DFT results

* hafnon (HfSiO4), Hf-site As: DFT (r2SCAN) d_min(As–O), q = +1 1.91 Å, off-centre displacement of the As atom at charge +1 0.28 Å, d_min(As–O), q = 0 1.93 Å, off-centre displacement of the As atom at charge 0 0.33 Å, d_min(As–O), q = -2 2.16 Å, off-centre displacement of the As atom at charge -2 0.01 Å
* HfO2 (Pca21), interstitial As: hybrid DFT (HSE06) d_min(As–O), q = +5 1.79 Å, d_min(As–O), q = +3 1.73 Å, d_min(As–O), q = +1 1.82 Å, d_min(As–O), q = -1 1.86 Å
* Pb2ZrTiO6 (R3m), Pb-site As, 3a site, CN = 9 (O), d_avg = 2.77 Å: hybrid DFT (HSE06) (remark: this charge state isn't settled) d_min(As–O), q = +3 1.75 Å, off-centre displacement of the As atom at charge +3 1.92 Å, d_min(As–O), q = +1 1.81 Å, off-centre displacement of the As atom at charge +1 0.64 Å, d_min(As–O), q = 0 1.79 Å, off-centre displacement of the As atom at charge 0 0.66 Å
* HfZrO4 (Cmmm), As in an interstitial position: DD-RSH-CAM d_min(As–O), q = +5 1.76 Å, d_min(As–O), q = -1 2.02 Å, d_min(As–Hf), q = -3 2.59 Å, d_min(As–Hf), q = -4 2.57 Å, d_min(As–Hf), q = -5 2.54 Å
* tetragonal PbTiO3 (P4mm), As in an interstitial position: hybrid DFT (HSE06) d_min(As–O), q = +5 1.78 Å, d_min(As–O), q = +3 1.84 Å, d_min(As–O), q = -1 1.82 Å
* MgAl2O4 spinel (Fd-3m), As on Al's site: hybrid DFT (HSE06) d_min(As–O), q = -4 2.12 Å, off-centre displacement of the As atom at charge -4 0.84 Å
* sapphire (Al2O3), As in an interstitial position: hybrid DFT (HSE06) (remark: the guest may have taken a host atom's site) d_min(As–O), q = +5 1.75 Å, d_min(As–Al), q = -3 2.14 Å
* hexagonal La2O3 (P-3m1), interstitial As: DD-RSH-CAM (remark: this charge state isn't settled) d_min(As–O), q = +5 1.85 Å, d_min(As–O), q = +3 1.75 Å, d_min(As–O), q = -1 1.80 Å, d_min(As–La), q = -3 2.75 Å
* beta-Ga2O3 (C2/m), As in an interstitial position: DFT (r2SCAN) (remark: this charge state isn't settled) d_min(As–O), q = +5 1.82 Å, d_min(As–O), q = +3 1.71 Å, d_min(As–O), q = +1 1.98 Å, d_min(As–O), q = 0 2.00 Å, d_min(As–O), q = -1 1.72 Å
* rutile SnO2 (P42/mnm), As on Sn's site: hybrid DFT (HSE06) d_min(As–O), q = +1 1.88 Å, off-centre displacement of the As atom at charge +1 0.00 Å
* rutile TiO2, O-site As: DD-RSH-CAM (remark: this charge state isn't settled) d_min(As–O), q = +5 1.73 Å, off-centre displacement of the As atom at charge +5 1.49 Å, d_min(As–O), q = +4 1.72 Å, off-centre displacement of the As atom at charge +4 1.48 Å, d_min(As–Ti), q = -1 2.39 Å, off-centre displacement of the As atom at charge -1 0.63 Å
* wurtzite BeO (P63mc), As on O's site: DFT (r2SCAN) d_min(As–O), q = +5 1.77 Å, off-centre displacement of the As atom at charge +5 1.24 Å, d_min(As–O), q = +3 1.90 Å, off-centre displacement of the As atom at charge +3 0.41 Å, d_min(As–Be), q = +2 2.17 Å, off-centre displacement of the As atom at charge +2 0.19 Å